First-principles data

| Formula | Space group | System | Theory | Result | measured |
|---|---|---|---|---|---|
| CsScWO₃F₄ | P1 | - | r2SCAN+rVV10 | calculated density 4.85 g cm⁻³; decomposition energy ΔE_d (compound minus competing phases) 47 meV atom⁻¹; E_coh 5.81 eV/atom | - |
| hexagonal Sc₃In | P6₃/mmc | - | r²SCAN | calculated density 4.48 g cm⁻³; decomposition energy ΔE_d (compound minus competing phases) -24 meV atom⁻¹; E_coh 4.00 eV/atom; DOS at the Fermi level 0.78 per eV per atom | density 4.38 g/cm³ (hexagonal) |
| Ni(IO₃)₂ | Pa-3 | - | r2SCAN+U | calculated density 4.54 g cm⁻³; decomposition energy ΔE_d (compound minus competing phases) 39 meV atom⁻¹ | Ni(IO3)2 (yellow): density 5.02 g/cm³ (298 K) |
| tetragonal FeCr₂O₄ | - | - | r²SCAN | calculated density 5.11 g cm⁻³; decomposition energy ΔE_d (compound minus competing phases) 7 meV atom⁻¹ | FeCr2O4 (chromite, spinel, Fd-3m): density 5.09 g/cm³ (X-ray density) |
| Sc₃RuBr₄ (scandium ruthenium bromide) | I4/m | - | r2SCAN+rVV10 | calculated density 4.06 g cm⁻³; decomposition energy ΔE_d (compound minus competing phases) 58 meV atom⁻¹; E_coh 4.61 eV/atom; DOS at the Fermi level 0.33 per eV per atom | - |
| AcNi₂As₂ (actinium nickel arsenide) | Imm2 | - | r²SCAN | calculated density 8.57 g cm⁻³; E_coh 4.54 eV/atom; DOS at the Fermi level 0.499 per eV per atom | - |
| Ta₃Ni₁₁Te₂ (tantalum nickel telluride) | I4/mmm | - | r²SCAN | calculated density 10.47 g cm⁻³; decomposition energy ΔE_d (compound minus competing phases) 3 meV atom⁻¹; E_coh 5.28 eV/atom; DOS at the Fermi level 0.41 per eV per atom | - |
| V₂O₃ (vanadium oxide) | C2/c | - | r2SCAN+U | calculated density 4.91 g cm⁻³; decomposition energy ΔE_d (compound minus competing phases) -47 meV atom⁻¹ | V2O3 (R-3c): density 4.87 g/cm³ (293 K) |
| Pt₂SiP₂Se | Pca2₁ | - | r2SCAN+rVV10 | calculated density 9.37 g cm⁻³; decomposition energy ΔE_d (compound minus competing phases) 41 meV atom⁻¹; E_coh 5.20 eV/atom | - |
| V₆CN | C2/c | - | r²SCAN | calculated density 5.99 g cm⁻³; decomposition energy ΔE_d (compound minus competing phases) 53 meV atom⁻¹; E_coh 5.64 eV/atom; DOS at the Fermi level 0.54 per eV per atom | - |
| Ti₃Al₂C₂ (titanium aluminum carbide) | R-3m | spin-restricted | r²SCAN | calculated density 4.01 g cm⁻³; E_coh 5.94 eV/atom; DOS at the Fermi level 0.219 per eV per atom | - |
| Ca₂Lu₂Si₂O₉ | P2₁/c | - | r²SCAN | calculated density 5.32 g cm⁻³; decomposition energy ΔE_d (compound minus competing phases) 9 meV atom⁻¹; E_coh 6.63 eV/atom | - |